Simulation summary

| crystal | symmetry | system | theory | remark | result |
|---|---|---|---|---|---|
| monoclinic HfO2 | P21/c | Lu on Hf's site next to Sc on Hf's site, charge -1, spin 1/2, about C1 symmetry, nucleus: O with 2 Hf at 2.00 to 2.09 Å and 1 Lu at 2.14 Å, 2.88 Å from the atom with the most spin | r2SCAN on HSE06 geometries | this charge is never the stable one; in a test radical the isotropic part was over 25% off the all-electron value | isotropic ¹⁷O hyperfine coupling a -6.65 MHz; axial ¹⁷O hyperfine coupling b (A∥ = a + 2b) -5.67 MHz |
| ordered Hf₀.₅Zr₀.₅O₂ | Pc | yttrium substitutional on hafnium complexed with a magnesium substitutional on hafnium, polar orthorhombic phase, Hf and Zr in alternate (001) planes, charge 0, spin 1/2, about C1 symmetry, nucleus: O with 2 Zr at 2.09 to 2.10 Å, 1 O at 2.17 Å and 1 Hf at 2.63 Å, with the most spin | r2SCAN on HSE06 geometries | a lower, rearranged state exists; in a test radical the isotropic part was over 25% off the all-electron value | isotropic ¹⁷O hyperfine coupling a -77.7 MHz; axial ¹⁷O hyperfine coupling b (A∥ = a + 2b) -90.8 MHz |
| alpha-Al2O3 | R-3c | interstitial Ag, charge 0, spin 1/2, about C3 symmetry, nucleus: O with 4 Al at 1.86 to 1.99 Å, 3.39 Å from the atom with the most spin, mean of 3 alike | HSE06 hybrid DFT | this charge is never the stable one | isotropic ¹⁷O hyperfine coupling a -7.22 MHz; axial ¹⁷O hyperfine coupling b (A∥ = a + 2b) -0.61 MHz; quadrupole coupling eQVzz/h of ¹⁷O 2.43 MHz; field-gradient asymmetry η 0.42; net spin on the atom (in its Voronoi cell) 0.006 electrons; net s spin on the atom (in its PAW sphere) 0.001 electrons |
| m-zirconium(IV) oxide | - | nitrogen substitutional on oxygen complexed with a nitrogen substitutional on oxygen, charge -1, spin 1/2, on the O site with 4 Zr at a mean 2.21 Å and the O site with 4 Zr at a mean 2.21 Å, about Ci symmetry, nucleus: O with 4 Zr at 2.15 to 2.30 Å, 2.79 Å from the atom with the most spin, mean of 2 alike | r2SCAN on HSE06 geometries | this charge is never the stable one; in a test radical the isotropic part was over 25% off the all-electron value | isotropic ¹⁷O hyperfine coupling a -4.20 MHz; axial ¹⁷O hyperfine coupling b (A∥ = a + 2b) -2.65 MHz |
| MgO | Fm-3m | Ga on Mg's site next to N on O's site, charge +1, spin 1/2, about C2v symmetry, nucleus: O with 6 Mg at 2.08 to 2.11 Å, 3.04 Å from the atom with the most spin, mean of 4 alike | PBEsol on HSE06 geometries | - | isotropic ¹⁷O hyperfine coupling a 0.06 MHz; axial ¹⁷O hyperfine coupling b (A∥ = a + 2b) -2.05 MHz; quadrupole coupling eQVzz/h of ¹⁷O 0.17 MHz; net spin on the atom (in its Voronoi cell) 0.011 electrons |